Relaxed structures from a DFT study of Rh(CH2CHCH2)3 adsorbed on Rh(111) precovered with 3.8 N per nm²

They can include metastable forms and reference structures, such as a clean host or a free molecule. Learned potentials proposed many of the starting structures, and made any amorphous part.

A slab (C9H15N6Rh101), relaxed in rev-vdW-DF2 with the first 50 atoms held:
131
Lattice="13.4753 0 0 -6.7377 11.67 0 0 0 27.5" pbc="T T F"
Rh 0 1.556 6
Rh 2.695 1.556 6
Rh 5.39 1.556 6
Rh 8.085 1.556 6
Rh 10.78 1.556 6
Rh -1.347 3.89 6
Rh 1.348 3.89 6
Rh 4.043 3.89 6
Rh 6.738 3.89 6
Rh 9.433 3.89 6
Rh -2.695 6.224 6
Rh 0 6.224 6
Rh 2.695 6.224 6
Rh 5.39 6.224 6
Rh 8.085 6.224 6
Rh -4.043 8.558 6
Rh -1.347 8.558 6
Rh 1.348 8.558 6
Rh 4.043 8.558 6
Rh 6.738 8.558 6
Rh -5.39 10.892 6
Rh -2.695 10.892 6
Rh 0 10.892 6
Rh 2.695 10.892 6
Rh 5.39 10.892 6
Rh 1.348 0.778 8.2
Rh 4.043 0.778 8.2
Rh 6.738 0.778 8.2
Rh 9.433 0.778 8.2
Rh 12.128 0.778 8.2
Rh 0 3.112 8.2
Rh 2.695 3.112 8.2
Rh 5.39 3.112 8.2
Rh 8.085 3.112 8.2
Rh 10.78 3.112 8.2
Rh -1.347 5.446 8.2
Rh 1.348 5.446 8.2
Rh 4.043 5.446 8.2
Rh 6.738 5.446 8.2
Rh 9.433 5.446 8.2
Rh -2.695 7.78 8.2
Rh 0 7.78 8.2
Rh 2.695 7.78 8.2
Rh 5.39 7.78 8.2
Rh 8.085 7.78 8.2
Rh -4.043 10.114 8.2
Rh -1.347 10.114 8.2
Rh 1.348 10.114 8.2
Rh 4.043 10.114 8.2
Rh 6.738 10.114 8.2
Rh 0 0.005 10.318
Rh 8.086 0.003 10.342
Rh 4.042 2.337 10.32
Rh 0.003 4.664 10.324
Rh 8.082 4.665 10.319
Rh 4.041 7 10.32
Rh -2.7 9.339 10.322
Rh 2.694 0.003 10.39
Rh 5.377 0 10.372
Rh 10.793 0.014 10.366
Rh 1.347 2.337 10.396
Rh 6.749 2.336 10.402
Rh 9.421 2.332 10.387
Rh 12.122 2.325 10.395
Rh -2.693 4.673 10.368
Rh 2.694 4.666 10.398
Rh 5.391 4.668 10.39
Rh -4.039 6.999 10.374
Rh -1.352 6.997 10.371
Rh 1.354 6.997 10.374
Rh 6.731 6.995 10.369
Rh -5.388 9.346 10.371
Rh -0.01 9.341 10.354
Rh 2.698 9.337 10.374
Rh 5.4 9.331 10.378
Rh -2.696 6.232 12.505
Rh 6.766 8.543 12.53
Rh 1.3 8.584 12.539
Rh 0.021 10.899 12.503
Rh 2.69 10.862 12.521
Rh 5.434 1.518 12.61
Rh 8.063 1.52 12.628
Rh -0.005 1.56 12.604
Rh 2.693 1.557 12.618
Rh 10.754 1.595 12.636
Rh -1.386 3.873 12.611
Rh 1.339 3.898 12.623
Rh 4.042 3.891 12.622
Rh 6.739 3.909 12.603
Rh 9.47 3.888 12.589
Rh 2.685 6.236 12.614
Rh 5.388 6.228 12.612
Rh 0.005 6.284 12.617
Rh 8.071 6.282 12.625
Rh -4.091 8.544 12.621
Rh -1.3 8.54 12.613
Rh 4.026 8.616 12.615
Rh -5.387 10.89 12.609
Rh -2.698 10.883 12.612
Rh 5.338 10.866 12.592
N 4.077 2.312 13.682
N -0.034 4.696 13.672
N 8.121 4.686 13.668
N 4.042 7.039 13.677
N -2.686 9.297 13.669
N 6.705 11.649 13.662
H 2.595 11.408 14.589
C 9.304 0.838 14.749
C 10.578 1.52 14.77
H 7.088 0.933 14.908
C 8.027 1.493 14.861
H 11.445 0.926 15.08
H 10.571 2.548 15.145
H 7.988 2.553 15.115
H 0.683 10.32 15.294
H 2.954 9.616 16.046
C 0.951 10.366 16.359
C 2.229 9.968 16.786
Rh 8.677 0.506 16.945
H -0.778 11.563 16.92
H 8.722 3.374 17.321
C 0.134 11.083 17.284
H 10.313 2.473 17.61
C 9.225 2.492 17.72
H 2.41 9.665 17.817
H 0.119 10.793 18.338
C 8.611 1.701 18.71
C 9.223 0.449 19.009
H 10.315 0.364 19.006
H 7.604 1.932 19.064
H 1.972 11.418 19.67

A slab (C9H15N6Rh101), relaxed in rev-vdW-DF2 with the first 50 atoms held:
131
Lattice="13.4753 0 0 -6.7377 11.67 0 0 0 27.5" pbc="T T F"
Rh 0 1.556 6
Rh 2.695 1.556 6
Rh 5.39 1.556 6
Rh 8.085 1.556 6
Rh 10.78 1.556 6
Rh -1.347 3.89 6
Rh 1.348 3.89 6
Rh 4.043 3.89 6
Rh 6.738 3.89 6
Rh 9.433 3.89 6
Rh -2.695 6.224 6
Rh 0 6.224 6
Rh 2.695 6.224 6
Rh 5.39 6.224 6
Rh 8.085 6.224 6
Rh -4.043 8.558 6
Rh -1.347 8.558 6
Rh 1.348 8.558 6
Rh 4.043 8.558 6
Rh 6.738 8.558 6
Rh -5.39 10.892 6
Rh -2.695 10.892 6
Rh 0 10.892 6
Rh 2.695 10.892 6
Rh 5.39 10.892 6
Rh 1.348 0.778 8.2
Rh 4.043 0.778 8.2
Rh 6.738 0.778 8.2
Rh 9.433 0.778 8.2
Rh 12.128 0.778 8.2
Rh 0 3.112 8.2
Rh 2.695 3.112 8.2
Rh 5.39 3.112 8.2
Rh 8.085 3.112 8.2
Rh 10.78 3.112 8.2
Rh -1.347 5.446 8.2
Rh 1.348 5.446 8.2
Rh 4.043 5.446 8.2
Rh 6.738 5.446 8.2
Rh 9.433 5.446 8.2
Rh -2.695 7.78 8.2
Rh 0 7.78 8.2
Rh 2.695 7.78 8.2
Rh 5.39 7.78 8.2
Rh 8.085 7.78 8.2
Rh -4.043 10.114 8.2
Rh -1.347 10.114 8.2
Rh 1.348 10.114 8.2
Rh 4.043 10.114 8.2
Rh 6.738 10.114 8.2
Rh 2.702 0.006 10.348
Rh 5.392 0.004 10.321
Rh 9.431 2.336 10.318
Rh 5.388 4.67 10.321
Rh 1.351 7.001 10.319
Rh 9.425 7 10.323
Rh 5.39 9.336 10.32
Rh -0.003 0.006 10.39
Rh 8.082 0.01 10.372
Rh -1.343 2.334 10.385
Rh 1.34 2.331 10.361
Rh 4.052 2.335 10.368
Rh 6.738 2.338 10.392
Rh 0.014 4.67 10.362
Rh 2.688 4.675 10.395
Rh 8.084 4.669 10.397
Rh 10.777 4.662 10.373
Rh -1.349 7.008 10.369
Rh 4.041 7 10.394
Rh 6.735 7 10.397
Rh -2.694 9.333 10.372
Rh -0.007 9.333 10.374
Rh 2.701 9.33 10.368
Rh 8.076 9.333 10.373
Rh 4.033 11.665 10.379
Rh 2.679 1.564 12.492
Rh -1.334 3.929 12.512
Rh -1.354 8.559 12.506
Rh -5.344 10.908 12.522
Rh 2.654 10.87 12.531
Rh 5.379 1.544 12.61
Rh 10.824 1.531 12.605
Rh 8.076 1.553 12.61
Rh 1.344 3.842 12.597
Rh 3.988 3.858 12.612
Rh 6.736 3.882 12.622
Rh 9.433 3.887 12.614
Rh -2.661 6.191 12.615
Rh -0.05 6.207 12.595
Rh 2.686 6.226 12.609
Rh 5.375 6.218 12.622
Rh 8.087 6.232 12.62
Rh -4.056 8.61 12.62
Rh 1.346 8.602 12.619
Rh 4.034 8.559 12.612
Rh 6.743 8.562 12.616
Rh -2.745 10.867 12.615
Rh 0.041 10.873 12.621
Rh 5.39 10.943 12.602
Rh -0.01 1.543 12.742
N 9.463 2.305 13.674
N 5.359 4.64 13.687
N -4.01 7.021 13.673
N 1.306 7.007 13.664
N 5.387 9.37 13.67
N -1.359 11.63 13.673
C 1.076 3.601 14.717
H 1.281 0.656 14.846
C 0.066 2.543 14.785
C 0.293 1.121 14.901
H 2.135 3.35 14.903
H -0.957 2.881 14.99
H 0.757 4.59 15.06
H 12.951 0.482 15.242
H 3.758 2.322 15.605
H 3.425 0.523 15.826
C 3.331 1.533 16.232
Rh 1.274 2.311 16.792
H 12.039 1.94 17.165
H -0.765 4.341 17.177
C 3.165 1.731 17.611
H 3.235 3.916 17.552
C -0.611 2.276 17.797
C -0.223 3.626 17.799
C 2.826 3.04 18.065
H 0.071 0.257 18.249
H 3.103 0.876 18.288
C 0.275 1.321 18.391
H 0.339 4.05 18.631
H 2.594 3.191 19.122
H 0.791 1.573 19.322

A slab (C9H15N6Rh101), relaxed in rev-vdW-DF2 with the first 50 atoms held:
131
Lattice="13.4753 0 0 -6.7377 11.67 0 0 0 27.5" pbc="T T F"
Rh 0 1.556 6
Rh 2.695 1.556 6
Rh 5.39 1.556 6
Rh 8.085 1.556 6
Rh 10.78 1.556 6
Rh -1.347 3.89 6
Rh 1.348 3.89 6
Rh 4.043 3.89 6
Rh 6.738 3.89 6
Rh 9.433 3.89 6
Rh -2.695 6.224 6
Rh 0 6.224 6
Rh 2.695 6.224 6
Rh 5.39 6.224 6
Rh 8.085 6.224 6
Rh -4.043 8.558 6
Rh -1.347 8.558 6
Rh 1.348 8.558 6
Rh 4.043 8.558 6
Rh 6.738 8.558 6
Rh -5.39 10.892 6
Rh -2.695 10.892 6
Rh 0 10.892 6
Rh 2.695 10.892 6
Rh 5.39 10.892 6
Rh 1.348 0.778 8.2
Rh 4.043 0.778 8.2
Rh 6.738 0.778 8.2
Rh 9.433 0.778 8.2
Rh 12.128 0.778 8.2
Rh 0 3.112 8.2
Rh 2.695 3.112 8.2
Rh 5.39 3.112 8.2
Rh 8.085 3.112 8.2
Rh 10.78 3.112 8.2
Rh -1.347 5.446 8.2
Rh 1.348 5.446 8.2
Rh 4.043 5.446 8.2
Rh 6.738 5.446 8.2
Rh 9.433 5.446 8.2
Rh -2.695 7.78 8.2
Rh 0 7.78 8.2
Rh 2.695 7.78 8.2
Rh 5.39 7.78 8.2
Rh 8.085 7.78 8.2
Rh -4.043 10.114 8.2
Rh -1.347 10.114 8.2
Rh 1.348 10.114 8.2
Rh 4.043 10.114 8.2
Rh 6.738 10.114 8.2
Rh 0.002 0.002 10.321
Rh 8.084 0.006 10.348
Rh 4.045 2.336 10.323
Rh -2.695 4.668 10.319
Rh 1.345 7.003 10.322
Rh 6.739 7.002 10.32
Rh -2.7 9.335 10.317
Rh 2.693 0.002 10.392
Rh 10.792 0.008 10.36
Rh 1.35 2.33 10.371
Rh 6.746 2.328 10.382
Rh 9.437 2.333 10.389
Rh 12.107 2.322 10.401
Rh -0.005 4.676 10.374
Rh 2.685 4.661 10.383
Rh 5.395 4.665 10.377
Rh 8.088 4.678 10.365
Rh -4.041 7.003 10.394
Rh -1.347 7.001 10.391
Rh 4.043 7.008 10.378
Rh -5.389 9.338 10.395
Rh -0.007 9.333 10.375
Rh 2.692 9.34 10.367
Rh 5.402 9.332 10.366
Rh -1.356 11.666 10.373
Rh 1.306 3.87 12.531
Rh 6.759 3.884 12.513
Rh 4.035 8.598 12.519
Rh 0.02 10.912 12.514
Rh 2.686 10.861 12.518
Rh 5.424 1.527 12.606
Rh 10.751 1.542 12.611
Rh 0 1.602 12.613
Rh 2.696 1.564 12.613
Rh -1.306 3.879 12.617
Rh 4.043 3.934 12.622
Rh 9.381 3.889 12.593
Rh -2.7 6.221 12.615
Rh 0.005 6.237 12.616
Rh 2.729 6.21 12.618
Rh 5.336 6.2 12.616
Rh 8.082 6.225 12.612
Rh -4.051 8.563 12.618
Rh -1.334 8.554 12.614
Rh 1.34 8.609 12.62
Rh 6.726 8.56 12.611
Rh -5.398 10.898 12.614
Rh -2.7 10.907 12.611
Rh 5.341 10.857 12.595
Rh 8.058 1.577 12.651
N 13.43 0.008 13.659
N 4.07 2.34 13.672
N 10.769 4.632 13.668
N 1.372 7.024 13.681
N 6.711 6.991 13.68
N -2.681 9.342 13.688
H 2.458 11.423 14.581
C 9.251 0.855 14.736
C 10.57 1.447 14.734
H 7.044 1.144 14.925
C 8.032 1.611 14.868
H 11.391 0.793 15.052
H 10.637 2.474 15.11
H 0.282 10.547 15.129
H 8.097 2.662 15.159
H 2.398 9.46 15.848
C 0.534 10.488 16.2
C 1.727 9.872 16.607
H 5.734 0.226 16.824
Rh 8.514 0.418 16.909
C -0.182 11.26 17.164
H 9.066 3.198 17.445
H 1.843 9.479 17.617
H 10.466 2.01 17.677
C 9.397 2.219 17.793
H -0.259 10.909 18.196
C 8.643 1.498 18.74
C 9.019 0.141 18.962
H 3.341 11.533 18.956
H 7.692 1.885 19.112
H 1.643 11.174 19.578

A slab (C9H15N6Rh101), relaxed in rev-vdW-DF2 with the first 50 atoms held:
131
Lattice="13.4753 0 0 -6.7377 11.67 0 0 0 27.5" pbc="T T F"
Rh 0 1.556 6
Rh 2.695 1.556 6
Rh 5.39 1.556 6
Rh 8.085 1.556 6
Rh 10.78 1.556 6
Rh -1.347 3.89 6
Rh 1.348 3.89 6
Rh 4.043 3.89 6
Rh 6.738 3.89 6
Rh 9.433 3.89 6
Rh -2.695 6.224 6
Rh 0 6.224 6
Rh 2.695 6.224 6
Rh 5.39 6.224 6
Rh 8.085 6.224 6
Rh -4.043 8.558 6
Rh -1.347 8.558 6
Rh 1.348 8.558 6
Rh 4.043 8.558 6
Rh 6.738 8.558 6
Rh -5.39 10.892 6
Rh -2.695 10.892 6
Rh 0 10.892 6
Rh 2.695 10.892 6
Rh 5.39 10.892 6
Rh 1.348 0.778 8.2
Rh 4.043 0.778 8.2
Rh 6.738 0.778 8.2
Rh 9.433 0.778 8.2
Rh 12.128 0.778 8.2
Rh 0 3.112 8.2
Rh 2.695 3.112 8.2
Rh 5.39 3.112 8.2
Rh 8.085 3.112 8.2
Rh 10.78 3.112 8.2
Rh -1.347 5.446 8.2
Rh 1.348 5.446 8.2
Rh 4.043 5.446 8.2
Rh 6.738 5.446 8.2
Rh 9.433 5.446 8.2
Rh -2.695 7.78 8.2
Rh 0 7.78 8.2
Rh 2.695 7.78 8.2
Rh 5.39 7.78 8.2
Rh 8.085 7.78 8.2
Rh -4.043 10.114 8.2
Rh -1.347 10.114 8.2
Rh 1.348 10.114 8.2
Rh 4.043 10.114 8.2
Rh 6.738 10.114 8.2
Rh 9.438 2.338 10.324
Rh -0.008 4.669 10.316
Rh 6.738 7.004 10.321
Rh 2.691 9.342 10.32
Rh -1.344 11.667 10.319
Rh 6.731 11.667 10.319
Rh 2.693 0.008 10.375
Rh 10.778 0.002 10.399
Rh -1.35 2.336 10.391
Rh 1.333 2.33 10.369
Rh 4.044 2.324 10.355
Rh 6.748 2.327 10.369
Rh -2.691 4.686 10.409
Rh 2.686 4.671 10.354
Rh 5.397 4.675 10.357
Rh 8.082 4.661 10.378
Rh -4.044 7.005 10.381
Rh -1.355 6.987 10.381
Rh 1.356 7.002 10.373
Rh 4.047 7.016 10.369
Rh -2.68 9.336 10.363
Rh -0.008 9.339 10.391
Rh 5.391 9.337 10.391
Rh 8.085 9.329 10.379
Rh 1.347 11.668 10.393
Rh 2.702 1.598 12.515
Rh 4.042 3.89 12.535
Rh 6.689 3.873 12.518
Rh 2.724 6.192 12.515
Rh -4.034 8.599 12.515
Rh 0.002 1.557 12.611
Rh 5.382 1.613 12.62
Rh 8.07 1.559 12.611
Rh 10.783 1.561 12.621
Rh -1.336 3.891 12.596
Rh 1.41 3.852 12.613
Rh 9.429 3.939 12.614
Rh 5.33 6.194 12.619
Rh 8.104 6.194 12.601
Rh 0.018 6.254 12.579
Rh -1.339 8.512 12.599
Rh 1.302 8.539 12.608
Rh 4.044 8.549 12.616
Rh 6.728 8.542 12.614
Rh -5.35 10.856 12.616
Rh -2.741 10.884 12.595
Rh -0.01 10.9 12.607
Rh 2.681 10.887 12.624
Rh 5.388 10.889 12.618
Rh -2.756 6.243 12.777
N 5.352 0.019 13.663
N 9.419 2.359 13.678
N 0.049 4.672 13.653
N 6.73 6.952 13.667
N 2.675 9.307 13.691
N -6.707 11.66 13.681
C -2.774 7.396 14.734
C -1.661 8.338 14.706
H -0.618 7.955 14.844
C -2.657 5.983 14.914
H -3.766 7.84 14.906
H -1.86 9.367 15.015
H -1.682 5.519 15.104
H 1.291 7.156 15.137
H 9.955 5.427 15.287
H 0.484 4.97 15.985
C 1.095 7.019 16.21
C 0.65 5.785 16.694
H 1.172 9.146 16.668
Rh -0.939 7.384 16.815
C 1.006 8.15 17.088
H -2.99 9.366 17.338
H -3.485 7.593 17.541
H 0.775 5.514 17.742
C -2.722 8.365 17.679
H 1.275 8.038 18.143
C -1.707 8.182 18.633
H -1.962 6.019 18.829
C -1.251 6.851 18.856
H -1.147 9.037 19.019
H -0.378 6.688 19.492

A slab (C9H15N6Rh101), relaxed in rev-vdW-DF2 with the first 50 atoms held:
131
Lattice="13.4753 0 0 -6.7377 11.67 0 0 0 27.5" pbc="T T F"
Rh 0 1.556 6
Rh 2.695 1.556 6
Rh 5.39 1.556 6
Rh 8.085 1.556 6
Rh 10.78 1.556 6
Rh -1.347 3.89 6
Rh 1.348 3.89 6
Rh 4.043 3.89 6
Rh 6.738 3.89 6
Rh 9.433 3.89 6
Rh -2.695 6.224 6
Rh 0 6.224 6
Rh 2.695 6.224 6
Rh 5.39 6.224 6
Rh 8.085 6.224 6
Rh -4.043 8.558 6
Rh -1.347 8.558 6
Rh 1.348 8.558 6
Rh 4.043 8.558 6
Rh 6.738 8.558 6
Rh -5.39 10.892 6
Rh -2.695 10.892 6
Rh 0 10.892 6
Rh 2.695 10.892 6
Rh 5.39 10.892 6
Rh 1.348 0.778 8.2
Rh 4.043 0.778 8.2
Rh 6.738 0.778 8.2
Rh 9.433 0.778 8.2
Rh 12.128 0.778 8.2
Rh 0 3.112 8.2
Rh 2.695 3.112 8.2
Rh 5.39 3.112 8.2
Rh 8.085 3.112 8.2
Rh 10.78 3.112 8.2
Rh -1.347 5.446 8.2
Rh 1.348 5.446 8.2
Rh 4.043 5.446 8.2
Rh 6.738 5.446 8.2
Rh 9.433 5.446 8.2
Rh -2.695 7.78 8.2
Rh 0 7.78 8.2
Rh 2.695 7.78 8.2
Rh 5.39 7.78 8.2
Rh 8.085 7.78 8.2
Rh -4.043 10.114 8.2
Rh -1.347 10.114 8.2
Rh 1.348 10.114 8.2
Rh 4.043 10.114 8.2
Rh 6.738 10.114 8.2
Rh 5.393 0 10.324
Rh 9.436 2.333 10.322
Rh 0.002 4.668 10.318
Rh 6.732 7.005 10.32
Rh 2.692 9.338 10.32
Rh 6.734 11.667 10.32
Rh 2.694 0.008 10.38
Rh 8.085 0.001 10.39
Rh 10.781 0 10.398
Rh 1.336 2.331 10.37
Rh 4.043 2.327 10.354
Rh 6.745 2.328 10.369
Rh 12.128 2.331 10.39
Rh -2.691 4.663 10.375
Rh 2.689 4.679 10.373
Rh 5.394 4.675 10.351
Rh 8.077 4.662 10.38
Rh -1.345 6.989 10.357
Rh 1.365 6.995 10.398
Rh 4.037 7.012 10.393
Rh 9.422 7.009 10.361
Rh -2.687 9.344 10.358
Rh 0.004 9.343 10.379
Rh 5.388 9.338 10.39
Rh 8.076 9.333 10.378
Rh 2.703 1.596 12.519
Rh 4.053 3.878 12.527
Rh 6.699 3.876 12.519
Rh -2.74 6.25 12.536
Rh -1.353 8.505 12.532
Rh -3.995 8.585 12.536
Rh 0.004 1.561 12.612
Rh 5.384 1.614 12.621
Rh 8.073 1.564 12.609
Rh 10.785 1.563 12.618
Rh -1.352 3.898 12.6
Rh 1.395 3.853 12.593
Rh 9.439 3.952 12.616
Rh 5.354 6.197 12.594
Rh 8.131 6.203 12.614
Rh -0.011 6.269 12.597
Rh 1.283 8.544 12.614
Rh 6.74 8.547 12.613
Rh 4.05 8.563 12.601
Rh -5.339 10.849 12.622
Rh -2.736 10.867 12.616
Rh -0.011 10.894 12.613
Rh 2.682 10.903 12.61
Rh 5.396 10.893 12.619
Rh 2.729 6.2 12.656
N 0.031 4.671 13.644
N 5.358 0.022 13.662
N 9.423 2.366 13.672
N 6.74 6.957 13.661
N 2.676 9.328 13.663
N -6.697 11.662 13.678
H 2.567 5.093 14.778
C 2.947 6.144 14.846
H 4.032 6.242 14.955
H 2.099 2.983 15.441
H 0.195 6.163 15.499
C 2.175 7.047 15.671
H -0.114 3.898 16.016
H 2.679 7.958 16.006
C 0.862 6.783 16.096
C 1.874 3.218 16.491
C 0.628 3.779 16.806
H 0.378 7.5 16.764
Rh 2.277 5.32 17.004
H 3.925 2.954 17.128
C 2.923 3.251 17.443
H 4.808 6.678 17.467
H 0.253 3.759 17.831
C 4.117 6.06 18.045
H 2.701 7.681 18.369
H 2.699 3.096 18.501
H 4.546 5.168 18.5
C 2.932 6.629 18.552
C 1.926 5.753 19.069
H 0.949 6.172 19.321
H 2.218 4.883 19.662

A slab (C9H15N6Rh101), relaxed in rev-vdW-DF2 with the first 50 atoms held:
131
Lattice="13.4753 0 0 -6.7377 11.67 0 0 0 27.5" pbc="T T F"
Rh 0 1.556 6
Rh 2.695 1.556 6
Rh 5.39 1.556 6
Rh 8.085 1.556 6
Rh 10.78 1.556 6
Rh -1.347 3.89 6
Rh 1.348 3.89 6
Rh 4.043 3.89 6
Rh 6.738 3.89 6
Rh 9.433 3.89 6
Rh -2.695 6.224 6
Rh 0 6.224 6
Rh 2.695 6.224 6
Rh 5.39 6.224 6
Rh 8.085 6.224 6
Rh -4.043 8.558 6
Rh -1.347 8.558 6
Rh 1.348 8.558 6
Rh 4.043 8.558 6
Rh 6.738 8.558 6
Rh -5.39 10.892 6
Rh -2.695 10.892 6
Rh 0 10.892 6
Rh 2.695 10.892 6
Rh 5.39 10.892 6
Rh 1.348 0.778 8.2
Rh 4.043 0.778 8.2
Rh 6.738 0.778 8.2
Rh 9.433 0.778 8.2
Rh 12.128 0.778 8.2
Rh 0 3.112 8.2
Rh 2.695 3.112 8.2
Rh 5.39 3.112 8.2
Rh 8.085 3.112 8.2
Rh 10.78 3.112 8.2
Rh -1.347 5.446 8.2
Rh 1.348 5.446 8.2
Rh 4.043 5.446 8.2
Rh 6.738 5.446 8.2
Rh 9.433 5.446 8.2
Rh -2.695 7.78 8.2
Rh 0 7.78 8.2
Rh 2.695 7.78 8.2
Rh 5.39 7.78 8.2
Rh 8.085 7.78 8.2
Rh -4.043 10.114 8.2
Rh -1.347 10.114 8.2
Rh 1.348 10.114 8.2
Rh 4.043 10.114 8.2
Rh 6.738 10.114 8.2
Rh 9.431 2.338 10.318
Rh 5.386 4.663 10.323
Rh -4.038 6.998 10.325
Rh -1.349 7.005 10.348
Rh 1.338 7 10.328
Rh 5.395 9.339 10.34
Rh -1.347 11.666 10.324
Rh 0.004 0.01 10.372
Rh 2.699 0.004 10.375
Rh 8.082 0.01 10.376
Rh 10.777 0.004 10.371
Rh -1.346 2.344 10.375
Rh 1.339 2.341 10.357
Rh 4.042 2.324 10.382
Rh 6.735 2.333 10.393
Rh -2.689 4.673 10.395
Rh 0.004 4.682 10.387
Rh 2.684 4.671 10.388
Rh 8.086 4.666 10.387
Rh 4.037 6.989 10.366
Rh 6.74 7.003 10.386
Rh -2.692 9.325 10.377
Rh -0.007 9.327 10.386
Rh 2.691 9.328 10.351
Rh 8.083 9.334 10.368
Rh 2.679 1.557 12.518
Rh -1.328 3.903 12.519
Rh 4.09 8.581 12.503
Rh 2.701 10.849 12.525
Rh 5.383 1.541 12.604
Rh 8.083 1.547 12.613
Rh 10.819 1.515 12.588
Rh -0.008 1.572 12.63
Rh 1.341 3.865 12.637
Rh 3.997 3.863 12.611
Rh 6.728 3.883 12.617
Rh 9.428 3.886 12.612
Rh 2.739 6.216 12.59
Rh 8.046 6.213 12.593
Rh 5.384 6.277 12.62
Rh -4.1 8.598 12.593
Rh -1.354 8.566 12.619
Rh 1.4 8.609 12.618
Rh 6.69 8.589 12.561
Rh -5.398 10.867 12.588
Rh -2.758 10.861 12.609
Rh 0.051 10.866 12.621
Rh 5.386 10.886 12.554
Rh -2.716 6.2 12.705
Rh 0.027 6.207 12.698
N 9.475 2.3 13.667
N 5.361 4.678 13.665
N -1.338 7.091 13.75
N 1.505 7.073 13.701
N 9.288 7.064 13.7
N -1.361 11.629 13.654
H 13.007 0.34 14.118
H 2.075 1.486 14.61
C 1.11 2.031 14.601
C 1.2 3.474 14.728
C -0.088 1.281 14.8
H 4.036 9.404 14.765
H -4.115 9.517 14.903
H 2.137 3.861 15.144
H 0.306 3.979 15.116
H -0.945 1.798 15.247
Rh 6.787 10.696 15.23
H 7.577 7.898 15.482
C 4.741 9.598 15.581
H 10.947 0.016 15.678
C -4.781 9.726 15.747
H 2.696 0.064 15.946
H 5.073 8.721 16.136
C 7.655 8.823 16.058
C 4.802 10.884 16.132
C -4.764 11.008 16.326
H 7.253 8.782 17.073
C 5.787 11.174 17.113
H -5.093 11.167 17.353
H 12.635 0.529 17.471
H 6.084 10.401 17.825
